DFT results

Hf₄MgN₅(110) surface (I4/m), 10.0 Å film; DFT-r2SCAN; work function 2.74 eV